Calculated properties

| Formula | Symmetry | System | Method | Remark | Result |
|---|---|---|---|---|---|
| FeB-type LaSi | Pnma | - | r2SCAN+D3(BJ)-ATM | - | electronic DOS in a window of about ±0.4 eV centered on the Fermi energy 0.759 states/eV per atom |
| ordered W₀.₅Mo₀.₅N | P3m1, No. 156 | neutral boron in an interstitial position (Bᵢ), 32-atom cell, from the pure elements | r²SCAN | doubtful: it includes the strain energy of another functional's geometry | formation enthalpy 4.41 eV |